With DFT-PBEsol, we obtain for a substitutional Ta impurity in fcc Cu (remark: this method missed its lab check) an elastic dipole P, with Pij = P δij (positive for expansion of the host) of 8.0 eV. Calculations on the gas-phase reaction ScCp2(NH2) → ScCp2 + NH2 with a collision-limit estimate on ωB97M-V//PBE0-D3(BJ) (remark: not checked against measurements) yield an upper-bound log10 k(p→∞) at 200 °C, with k in s⁻¹ of -23.8, an upper-bound log10 k(p→∞) at 300 °C, with k in s⁻¹ of -16.5 and an upper-bound log10 k(p→∞) at 400 °C, with k in s⁻¹ of -11.3. With r2SCAN+rVV10, we obtain for a CuInP2S6-type monolayer of CuInP2Se6 (in a form with no polar shift, on its own relaxed lattice) (remark: not checked against measurements) a relative energy with respect to the polar structure of 105.40 meV per 10-atom cell. Calculations on the transition state of the gas-phase reaction WF6 + cyclo[NHSiH2NHSiH2] → W(NHSiH2NHSiH2F)F5 (singlet path; second reactant: a molecular model of a silazane ring of two Si; surface modeled: silicon nitride) with ωB97X-D3(BJ) yield a magnitude of the imaginary wavenumber of 105 1/cm and a sum of Hirshfeld charges on the atoms of the first reactant of -0.09 e. With rev-vdW-DF2//r2SCAN+rVV10, we obtain for the reaction N-BCl2* + NH3 + NH3 → N-BCl(NH2)* + NH3·HCl (co-reactant's ligand exchange; following N-H* + BCl3 → N-BCl2* + HCl; the grafted B is bonded to one NH of the surface) on β-Si3N4(0001) with 6.0 NH2 and 6.0 NH per nm² (1.50 nm² cell) (remark: r2SCAN+rVV10 missed its lab check on barriers) an Ea from the adsorbed state of 0.41 eV, an ETS − E(separated reactants) of -0.84 eV and a barrier for the back reaction of the adsorbed products of 0.56 eV. Calculations on Al substituting for Co at the Σ3 (112)[1-10] symmetric tilt grain boundary in fluorite CoSi2 (one solute atom per 1.04 nm²) with DFT (r2SCAN) (remark: not checked against measurements; the fracture surfaces are metastable; the host has moments that may be an artifact) yield a solute-induced change in the work of separation per solute atom in the Rice-Wang model, solute staying where cleavage leaves it (negative = embrittling) of -2.06 eV, a change in the Griffith work of interfacial separation due to the solute (solute left at the site where cleavage finds it) of -0.32 J/m^2 and a solute segregation energy to the free surface of CoSi2, substitutional bulk reference, no migration to another surface site after cleavage (negative favours segregation) of -2.65 eV. Calculations on the gas-phase dissociative ionization e⁻ + IrO2Br2 → IrO2Br⁺ + Br + 2 e⁻ with PBE0-D3(BJ)//ωB97X-D3(BJ) (remark: not checked against measurements) yield a thermochemical threshold at 0 K of 11.17 eV. With DFT (r2SCAN), we obtain for a Zn atom (neighbours O at 1.92, 1.94 and 2.01 Å; H at 1.67 Å; nearest metal Zn at 2.98 Å; 1.67 Å from the defect) at interstitial H (charge -1; as H on metal; nearest metals Zn at 1.7 Å, Ga at 1.9 Å, Zn at 2.6 Å, Ga at 2.9 Å and In at 3.0 Å) in amorphous oxide with a metal composition of In:Ga:Zn = 1:2:1 (remark: not checked against measurements; a learned potential made the glass; usually not the lowest form at this charge; includes a lasting rearrangement of the glass; without the cell's charged background, about 0.2 eV higher per unit of positive charge; with the core hole its sign may differ) a Zn 1s XPS binding energy shift (initial-state approximation) referenced to the mean of all Zn sites in the defect-free film of 0.08 eV and an initial-state Zn 1s core-level binding energy shift relative to the same atom in the defect-free structure of 0.10 eV. With r2SCAN-D4//ωB97X-D3(BJ), we obtain for gaseous MeCH=NH (name: ethanimine) (remark: this method's mean absolute error is over its lab check's limit) a vertical ionization potential of 9.96 eV. With scalar-relativistic ωB97M-V, we obtain for an isolated pair of neutral N and Bi atoms (lowest electronic state found, relative to the separate atoms) (remark: not checked against measurements) an interaction potential at an internuclear distance of 0.2 Å of 9176.2 eV, an interaction potential at an internuclear distance of 0.25 Å of 5727.6 eV, an interaction potential at an internuclear distance of 0.3 Å of 3731.0 eV, an interaction potential at an internuclear distance of 0.35 Å of 2526.5 eV, an interaction potential at an internuclear distance of 0.4 Å of 1778.5 eV and an interaction potential at an internuclear distance of 0.45 Å of 1289.0 eV. Calculations on fcc Au symmetric tilt Σ5 (310)/[001] GB with Bi solute (one impurity atom per 0.54 nm²) with RPBE (remark: only its sign in r2SCAN was checked against measurements) yield a Rice-Wang change in work of separation per solute atom, solute at its most stable site on either fracture surface (negative if embrittling) of -0.43 eV. With DFT (r2SCAN), we obtain for an O atom (bonded to 2 In and 2 Zn; 3.75 Å from the defect) at interstitial H (charge +1; as a hydroxyl; nearest metals In at 2.8 Å, Zn at 2.9 Å, In at 3.0 Å, Zn at 3.0 Å and In at 3.1 Å) in low-density a-InGaZnO4 (ρ = 5.24 g/cm³) (remark: such values missed their lab check; a learned potential made the glass; includes a lasting rearrangement of the glass) a ¹⁷O QCC (C_Q) of 3.06 MHz and an asymmetry parameter of the nuclear quadrupole interaction of 0.56. Calculations on CsCl-type RuSi [Pm-3m] with DFT-PBEsol yield an a of 2.9101 Å. Measurements on it find a = 2.9 Å (α, CsCl type). With LAK on r2SCAN geometries, we obtain for a Zn atom (bonded to 4 O; 3.72 Å from the defect) at an O vacancy holding two H (charge 0; as two H on metals; the missing O was bonded to 2 In and 2 Zn; nearest metals In at 2.2 Å, In at 2.2 Å, Zn at 2.6 Å, Zn at 3.1 Å and In at 3.7 Å) in amorphous In-Ga-Zn oxide (In:Ga:Zn = 2:1:2) (remark: such values missed their lab check; a learned potential made the glass) a ⁶⁷Zn quadrupole coupling constant (C_Q) of 34.6 MHz. With hybrid DFT (HSE06), we obtain for a C dangling bond (backed by three Si) with added F near the interface of Al2O3 on 4H-SiC(0001) (1.0 Å into the 4H-SiC from interface 2, the C face, (000-1), of 4H-SiC against Al2O3) (remark: one site in one model) a net magnetic moment (spin only) in charge state -2 of 0.00 μ_B, a d_min of the F atom (bond to C, q = -2) of 1.455 Å and an IAO-based partial atomic charge on F at total charge -2 of -0.31 e. With rev-vdW-DF2, we obtain for Hf(OtBu)4 adsorbed on TiN(111), with a full layer of NH in the places of the next N (coverage 0.68 × 10¹⁴ cm⁻², molecular state) (remark: not checked against measurements; an idealized termination) an electronic adsorption energy ΔE_ads, exothermic negative of -0.89 eV.